Computed values

We ran r2SCAN on a neutral palladium-site vacancy (site 2 of 5) in VPd14Ga (P4/mmm, #123) (32-atom cell) (remark: doubtful) and found that its cell spin magnetic moment is 1.559 Bohr magnetons.
When GaAl3AsSb3 (P3m1, #156) is calculated with r2SCAN, the calculated band gap is 0.00 eV.
When Ge substituting for Sn in ZnSnO3 (R32) (25% Ge) is calculated with DD-r2SCANH, the calculated maximum bandgap in the neighbourhood of the Fermi energy is 4.222 eV and the calculated ε(lowest unoccupied) − ε(highest occupied) is 4.222 eV. In the lab, ZnSnO3 (phase not stated) shows a band gap of 3.5 eV (1e+20 carriers per cm³).
We ran optB88-vdW on a neutral tantalum-on-tin antisite defect (site 2 of 2) in Ta2Sn2S7Se (P3m1, #156) (48-atom cell, from the pure elements) (remark: doubtful: it includes the strain energy of another functional's geometry) and found that its formation energy E_f is -2.02 eV.
We ran HSE06+D3(BJ) on yttrium at the hafnium position in HfZrTiTe6 (P3m1, #156) (1 in 4) and found that its ΔE_sub is -0.68 eV.
When silver at the bismuth position in Ni2In2Bi (P3m1, #156) (1 in 6) is calculated with r2SCAN+SOC, the electronic DOS in a window of about ±0.4 eV centered on the Fermi energy is 0.435 states/eV per atom.
We ran HISS on the (010) surface of LaSb2 (P21/c) (10.9 Å film) (remark: doubtful: it includes the strain energy of another functional's geometry) and found that its γ_surf is 0.73 J/m².
We ran r2SCAN+D3(BJ)-ATM on iridium at the titanium position in tistarite (Ti2O3) (1 in 16) and found that its electronic DOS in a window of about ±0.4 eV centered on the Fermi energy is 0.536 states/eV per atom.
We ran r2SCAN+SOC on a neutral carbon-on-nitrogen antisite defect (next to 6 Nb) in Ta3Nb2C2N3 (P3m1, #156) (40-atom cell, from the pure elements) and found that its formation energy E_f is 2.18 eV.
We ran r2SCAN on Ba2Rh (P-3m1, #164) and found that its cell length a is 4.539 Å and its c-axis length is 21.59 Å.
We ran PET-MAD-S 1.6 (machine-learned potential) on NaLiRa2Ag2As4 (C222, #21) and found that its cell volume per atom is 24.8 Å³ per atom.
When a Ga2SiSe(110) slab (I-42d, #122) (8.0 Å film) is calculated with PET-OMat-S (machine-learned potential), the γ_surf is 0.59 J/m².
We ran r2SCAN on As substituting for Pt in L12 FePt3 (Pm-3m) (1 in 24) (remark: not the ground state) and found that its ΔE_sub is 0.79 eV.
When an YMoO3(100) slab (Pnma, #62) (11.8 Å film) is calculated with r2SCAN (remark: not the ground state), the VBM depth below vacuum is 3.33 eV.
We ran r2SCAN on Mg2Pd3Pb (C2/m) and found that its cell volume per atom is 17.1 Å³ per atom.
When SnGe4S2Se3 (R3m) is calculated with PBEsol, the bulk modulus B is 49 GPa.